With r2SCAN+rVV10, we obtain for a tetragonal P4mm PbTiO₃(001) ferroelectric capacitor with Pt(001) electrodes under short-circuit boundary conditions (16 cation planes thick, ending in TiO2 below and PbO above, fcc Pt strained to fit the film, abrupt single-domain model, polarized toward the top interface, planes counted from the interface that the polarization points away from) (remark: not checked against measurements) a mean QTAIM charge of the cations in cation plane 13 of 2.28 e, a mean QTAIM charge of the cations in cation plane 14 of 1.43 e, a mean QTAIM charge of the cations in cation plane 15 of 2.28 e and a mean QTAIM charge of the cations in cation plane 16 of 1.15 e.

Calculations on a short-circuited thin-film capacitor of (001)-oriented P4mm BaTiO₃ contacted by the RuO₂ planes of two SrRuO₃(001) electrodes (17 cation planes thick, ending in BaO, cubic perovskite SrRuO3 strained to fit the film, abrupt single-domain model, with La in place of all the outermost cations at its top interface, polarized away from the top interface, reached by spontaneous reversal from the opposite polarity, planes counted from the interface that the polarization points away from) with r2SCAN+rVV10 (remark: not checked against measurements) yield a mean QTAIM charge of the cations in cation plane 13 of 1.56 e, a mean QTAIM charge of the cations in cation plane 14 of 2.29 e, a mean QTAIM charge of the cations in cation plane 15 of 1.56 e, a mean QTAIM charge of the cations in cation plane 16 of 2.28 e and a mean QTAIM charge of the cations in cation plane 17 of 1.56 e.